DFT results

In3 Pd2 (space group P$\bar{3}$m1) by HISS (remark: doubtful: differences from other cells or methods may come from unequal k-meshes, smearings or other settings; without LO-TO splitting) → highest optical phonon frequency at Γ 190 1/cm
ordered Mg$_{0.5}$Cd$_{0.25}$Zn$_{0.25}$Se (space group P$\bar{4}$m2), -1% isotropic strain within the (110) plane by r²SCAN (remark: without LO-TO splitting) → highest optical phonon frequency at Γ 333 1/cm
VC2 (space group P6/mmm), on the lattice of VB2 by AM05 (remark: without LO-TO splitting) → highest optical phonon frequency at Γ 400 1/cm
As1 In6 Sb5 (space group Pmm2) by GGA-PBEsol (remark: without LO-TO splitting) → highest optical phonon frequency at Γ 204 1/cm